{"formula": "tetragonal Na3S4Sb", "sg": "P-42_1c", "case": "neutral vacant S site", "xc": "r²SCAN+rVV10", "total magnetic moment difference (cell with one vacancy minus perfect cell) [μB]": 0.00}
{"formula": "Ti4CuO2 (titanium copper oxide)", "sg": "Cmcm", "case": "neutral vacant O site", "xc": "DFT-r2SCAN", "total magnetic moment difference (cell with one vacancy minus perfect cell) [μB]": 0.00}